At the ωB97M-V/SMD//B3LYP-D4 level, the process H2O2 + Zr(OH)3(OZrF(OH)2) → ZrF(OH)2(OOH) + Zr(OH)4 in the aqueous phase (non-ionized species at 1 mol·L⁻¹ in pure water, solvent not modeled explicitly) (remark: checked against only a few measurements) shows a Gibbs energy of reaction at 25 °C of 5.1 kJ/mol and an electronic energy of reaction of 17.1 kJ/mol. At the r2SCAN + Landauer transport level, a symmetric [1-10] tilt grain boundary on the (112) plane of C11b MoSi2 containing S in place of Si (solute concentration per unit boundary area: 4.89 nm⁻²) (remark: this method missed its lab check on pure metals' clean boundaries; may not be converged; sensitive to the cell, as the crystal has few channels) shows a specific resistance added to the clean boundary's of -3.5 fΩ m², a specific resistance of 11.4 fΩ m², a mean electron reflection probability of 59.7 % and a Landauer conductance per area of 0.05243 ×10¹⁵ S/m². At the r2SCAN+rVV10 level, Zn-doped zincblende AlN (18.8% cation substitution) with charge-compensating vacancies on 6.25% of the N sites (zero pressure, one Al39Zn9N45 SQS) (remark: not checked against measurements) shows an energy relative to the wurtzite phase of 81.0 meV per formula unit. At the HISS level, a substitutional nitrogen impurity (N_O) in amorphous In-Ga-Zn-O of composition In:Ga:Zn = 1:4:1 (in place of an O atom that had two Ga neighbors at 1.87 and 2.10 Å and one In neighbor at 2.18 Å) (remark: a learned potential made the glass; not checked against measurements, and a related check on crystals missed; one site in one model) shows a reaction energy of filling the O vacancy (negative if favourable) (from ½N2, charge 0 when empty and -1 when filled, Fermi level at the conduction band minimum) of -0.23 eV and a reaction energy of filling the O vacancy (negative if favourable) (from ½N2, charge +2 when empty and -1 when filled, Fermi level at the conduction band minimum) of -0.04 eV. At the DFT-PBEsol level, the (31-40)-oriented 180° domain wall in GaN with the wurtzite structure (kinked IDB*, kink spacing 3½ cells, migrating by kink motion, +4% biaxial strain perpendicular to the polar axis) (remark: not checked against measurements) shows a wall energy of 275.2 mJ/m², a barrier for the whole wall to move one step of 110.2 mJ/m² and a change in polarization across the wall of 240.2 μC/cm². According to PBE0-D3(BJ)//ωB97X-D3(BJ), the splitting of a free MoClBr2 molecule into neutral MoClBr and Br fragments (remark: not checked against measurements) has a bond dissociation energy at 0 K of 3.34 eV. At the B2GP-PLYP-D3(BJ)//ωB97X-D3(BJ) level, the gas-phase dissociation La(tBu)Cl2 → La(tBu)Cl + Cl (remark: not checked against measurements) shows a bond dissociation energy at 0 K of 5.38 eV. According to r2SCAN + harmonic transition-state theory, S_i diffusion in CuAl2 [I4/mcm, #140] (along [001], where transport is fastest, 1 bar S2 atmosphere, treated as an ideal dilute solution without compound formation) (remark: not checked against measurements) has a log10 of the permeability in atoms/(m s) (100 °C) of 2.9, a log10 of the permeability in atoms/(m s) (400 °C) of 9.4 and a log10 of the permeability in atoms/(m s) (800 °C) of 12.5. At the HSE06 (relaxed in HSE06) level, a substitutional fluorine impurity (F_O) in amorphous In-Ga-Zn-O of composition In:Ga:Zn = 2:2:1 (fourfold O site in the pristine host, with Ga at 1.93 Å, In at 2.09 and 2.15 Å, and Zn at 2.15 Å) (remark: a learned potential made the glass; not checked against measurements; one site in one model; includes a lasting rearrangement of the glass) shows a transition level below conduction band (+1/-1) of -0.62 eV. At the r2SCAN+rVV10 level, an isolated Ru adatom on a pseudomorphic Co monolayer on Cu(100) (remark: this method missed its lab check on metal adatoms; the adatom is metastable, as it's lower once it enters or rearranges the surface; the added element's arrangement is assumed) shows an adsorption energy from the free atom (negative if bound) of -5.493 eV. According to LAK ΔSCF on r2SCAN geometries, an O atom (neighbours Ga at 1.82 Å (which has 4 O), Ga at 1.83 Å (4 O), Zn at 2.00 Å (4 O)) in amorphous InGaZnO4 quenched at 3 K/ps (defect-free, melt-quenched sample 7) (remark: not checked against measurements; a learned potential made the glass) has a core-level O 1s binding-energy shift (relative to its element's mean in the defect-free film) of 0.53 eV. At the HSE06 ΔSCF on r2SCAN+rVV10 geometries level, a surface Ga atom (bonded to 3 As; 0.7 Å below the surface's top heavy atom; one of 6 alike) of clean GaAs(110) slab shows a core-level Ga 2p3/2 binding-energy shift (relative to the substrate's own line) of 0.34 eV. According to r2SCAN+rVV10, an O atom (bonded to C, and to Al of the surface; one of 2 alike) of intact adsorbed CO2 on clean AlN(10-10) slab (adsorption density 1.08 nm⁻²) has a bond length O-C of 1.30 Å, a bond length O-Al (to the surface) of 1.98 Å and a height above the adsorbate-free surface's top heavy atom of 1.7 Å. At the r2SCAN+rVV10 level, the reaction Ru(tmm)(CO)3 → Ru(tmm)(CO)2* + CO* (Ru(tmm)(CO)3 = tricarbonyl(trimethylenemethane)ruthenium) at a full inhibitor layer of hexanethiol (bound by HexSH → C6H13S* + ½ H2; 5.7 per nm²) on clean Ru(0001) (supercell area of 1.57 nm²) (remark: a spectator ligand has slipped on or left its metal; the inhibitors move aside, over an unknown barrier) shows a reacting Ru-C distance at the transition state (shorter of two) of 2.01 Å, a reacting Ru-C distance at the transition state (longer of two) of 2.21 Å and a reacting Ru-Ru distance at the transition state of 2.70 Å. According to DFT-PBEsol, the CsCl-type RuSi(110) / 6.7 O atoms per nm² / CsCl-type RuSi(110) junction (listed from the bottom up, close-packed rows parallel) (remark: the same calculation in r2SCAN missed its lab check; an idealized interface; the parted faces rebuild; a lower structure may exist) has a work of separation (at the weakest cut) of 2.37 J/m². At the RPBE-D3//r2SCAN+rVV10 level, (3-dimethylaminopropyl)dimethylindium adsorbed on hydroxylated wurtzite ZnO(0001), with 5.6 bridging OH per nm² (0.92 intact molecules per nm²) (remark: not checked against measurements; partly dissociated, with a bond stretched by over 18%; the slab has an unscreened polarization field; a bond of the surface opens) shows an adsorption energy (negative if bound) of -2.00 eV. According to DD-PBE0, an H2O impurity (one molecule, intact or as two OH) in amorphous 3:1:2 In-Ga-Zn oxide (remark: a learned potential made the glass; not checked against measurements, and a related check on crystals missed) has a standard deviation over sites beside voids of the energy as two hydroxyls less that as the whole molecule of 0.46 eV. According to r2SCAN ΔSCF on r2SCAN+rVV10 geometries, an N atom (bonded to 2 C and Hf, and to Mo of the surface; one of 3 alike) of intact adsorbed Hf(NMe2)4 on bare Mo(110) (coverage 0.89 per nm²) (remark: not checked against measurements) has a core-level N 1s binding-energy shift (relative to N bonded to 2 C and Hf in gaseous Hf(NMe2)4, after adding the adsorbate-free surface's work function) of 0.40 eV, an initial-state part of the N 1s shift (relative to N bonded to 2 C and Hf in gaseous Hf(NMe2)4, after adding the adsorbate-free surface's work function) of 2.57 eV and a final-state (screening) part of the N 1s shift (relative to N bonded to 2 C and Hf in gaseous Hf(NMe2)4, after adding the adsorbate-free surface's work function) of -2.17 eV. At the HISS level, a near-interface Si dangling bond with three Si back-bonds at Si2N2O/Si(001) (1.0 Å into the Si from interface 2, total charge -1, reaction: Si-H + H in a bond of the channel → bare Si + H2) (remark: one path at one site in one model; the bonds that change differ from those named; the products have a lower arrangement; the same calculation in HSE06 missed its lab check) shows a reverse barrier of 0.93 eV and a reaction energy (final less initial state) of 1.27 eV. According to ωB97M-V//ωB97X-D3(BJ), gaseous Ir(CO)(PF3)⁺ (singlet, cation of: carbonyl(trifluorophosphine)iridium) has an electronic energy of the triplet relative to the singlet of 0.36 eV. According to DFT-r2SCAN, an O atom (bonded to 2 In and 2 Zn; 2.84 Å from the defect) at interstitial H (charge -1; as H on metal; nearest metals In at 1.8 Å, Zn at 2.3 Å, Zn at 2.6 Å, Zn at 2.7 Å and In at 3.2 Å) in amorphous ternary oxide containing indium and zinc in a mole ratio of 1 to 1 (remark: not checked against measurements; a learned potential made the glass; usually not the lowest form at this charge; without the cell's charged background, about 0.2 eV higher per unit of positive charge; with the core hole its sign may differ) has an initial-state O 1s binding-energy shift (relative to its element's mean in the defect-free film) of 0.07 eV and an initial-state O 1s binding-energy shift (relative to the same atom without the defect) of -0.07 eV. At the PBEsol (partly with r2SCAN force constants) + T-matrix and Boltzmann transport level, an erbium-on-indium substitution in bixbyite In2O3 [Ia-3, #206] (In site with C2 symmetry, neutral charge state, defect concentration 1 × 10²⁰ cm⁻³) (remark: the same calculation in r2SCAN missed its lab check) shows a mean phonon-defect scattering rate from the force-constant change alone (0.5 THz) of 0.0019 ns⁻¹, a mean phonon-defect scattering rate from the force-constant change alone (1 THz) of 0.031 ns⁻¹, a mean phonon-defect scattering rate from the force-constant change alone (1.5 THz) of 0.16 ns⁻¹, a mean phonon-defect scattering rate from the force-constant change alone (2 THz) of 0.62 ns⁻¹, a mean phonon-defect scattering rate from the force-constant change alone (3 THz) of 3.9 ns⁻¹ and a mean phonon-defect scattering rate from the force-constant change alone (4 THz) of 4.0 ns⁻¹. According to r2SCAN-D4//ωB97X-D3(BJ), gaseous P4 (name: tetraphosphorus) (remark: this method's mean absolute error is over its lab check's limit) has a vertical ionization energy of 9.65 eV. According to DFT-r2SCAN, Ge (Fd-3m) with Tl on 0.781% of the Ge sites (3.4×10²⁰ cm⁻³) (periodic array of neutral dopants, at the undoped r2SCAN lattice, site symmetry -43m) (remark: not checked against measurements) has a mean nearest-neighbor distance of Tl of 2.581 Å, a displacement of Tl from the lattice site of 0.00 Å and a mean nearest-neighbor distance of the replaced atom in the undoped host of 2.458 Å. At the RPBE level, the (32-52) twin interface in Zr (hcp) (remark: not checked against measurements; a lower structure may exist; the work of separation may be too high; may not be converged; may depend on the cell's size) shows a work of separation of 2.65 J/m². According to r2SCAN ΔSCF on r2SCAN+rVV10 geometries, a surface O atom (bonded to 2 Hf, and to Ru of the adsorbate; 0.7 Å below the adsorbate-free surface's top heavy atom) beside the adsorbed product of the step O-H* + RuCp2 → O-Ru(C5H5)* + CpH on hydroxylated monoclinic HfO2(-111), with 2.3 terminal OH and 2.3 bridging OH per nm² (coverage 0.76 per nm²) (remark: its lab check passed, but had no case like this; the product may have lower forms) has a core-level O 1s binding energy (from the vacuum level of the adsorbate-free surface, calibrated to one measured line) of 534.82 eV, a core-level O 1s binding-energy shift (relative to the substrate's own line) of -0.38 eV, an initial-state part of the O 1s shift (relative to the substrate's own line) of -0.24 eV and a final-state (screening) part of the O 1s shift (relative to the substrate's own line) of -0.14 eV. According to r2SCAN+rVV10, SiH2(NEt2)2 adsorbed on amorphous SiO2 with 4.1 OH per nm² (coverage 0.69 per nm², intact) (remark: one small patch, and a learned potential made the glass; the surface is metastable, as it has a lower form) has a shortest hydrogen bond (O-H···N, from the surface's H to the acceptor) of 1.80 Å, a largest change in Si-N bond length on adsorption of 0.028 Å, a largest change in C-N bond length on adsorption of 0.020 Å and a largest change in Si-H bond length on adsorption of -0.018 Å. According to PBE0-D3(BJ), the gas-phase reaction Al(tBu)3 + H2O → Al(tBu)2(OH) + isobutane has a magnitude of the transition state's imaginary frequency of 1138 cm-1, a O-H distance in the transition state (breaking bond) of 1.170 Å, a Al-C distance in the transition state (breaking bond) of 2.204 Å, a C-H distance in the transition state (forming bond) of 1.512 Å and a Al-O distance in the transition state (forming bond) of 1.906 Å. At the r2SCAN-D4//rev-vdW-DF2 level, the sublimation 1/2 Al2(C5H9O2)2(Et)4(s) → AlC9H19O2(g) (C5H9O2 has SMILES [O-]CC1CCCO1) (molecular solid, P21/c, 4 f.u. per primitive cell) (remark: the same calculation in rev-vdW-DF2 missed its lab check on differences between like compounds) shows a static sublimation energy (no vibrations) of 149.7 kJ/mol and a sublimation enthalpy at 298 K (estimated as the static energy minus 2RT) of 144.7 kJ/mol. At the DFT-r2SCAN level, a vacant oxygen site neighboring an aluminum-on-hafnium substitution in HfZrO4 [Pc, #7] (polar o-phase, (001) planes stacked Hf/Zr/Hf/Zr, q = -1, O site with 2 × d(Hf–O) of 2.13–2.25 Å and 2 × d(Zr–O) of 2.13–2.26 Å) (remark: the vacancy's electrons may be shared out unevenly) shows a Bader charge of Zr (one atom 3.0 Å from the defect's centre) of 2.29 e, a Bader charge of O (one atom 3.0 Å from the defect's centre) of -1.41 e, a Bader charge of O (one atom 3.1 Å from the defect's centre) of -1.33 e, a Bader charge of O (one atom 3.3 Å from the defect's centre) of -1.36 e, a Bader charge of O (one atom 3.7 Å from the defect's centre) of -1.35 e and a Bader charge of O (one atom 4.3 Å from the defect's centre) of -1.32 e. According to PBEsol ΔSCF on r2SCAN+rVV10 geometries, a surface N atom (bonded to 2 H and Si, and to Hf of the adsorbate; 0.1 Å above the adsorbate-free surface's top heavy atom) beside the adsorbed product of the step Hf-N-H* + AlMe3 → Hf-N-AlMe2* + CH4 (earlier: HfCl4 binds at N-H and loses Cl as HCl, then NH3 replaces the grafted group's Cl with NH2, releasing HCl (three times)) on NH2- and NH-covered beta-phase Si3N4(0001) (6.0 and 6.0 per nm², respectively) (adsorption density 0.67 nm⁻²) (remark: its lab check passed, but had no case like this; the product may have lower forms) has a core-level N 1s binding energy (from the vacuum level of the adsorbate-free surface, calibrated to one measured line) of 402.50 eV and a core-level N 1s binding-energy shift (relative to the substrate's own line) of 1.95 eV. According to PW6B95-D3(BJ)//ωB97X-D3(BJ), the vapor-phase conversion of SiH2Cl2 and CH3 into SiH2Cl and CH3Cl by an abstraction mechanism has a reaction enthalpy at 298 K of 104.3 kJ/mol.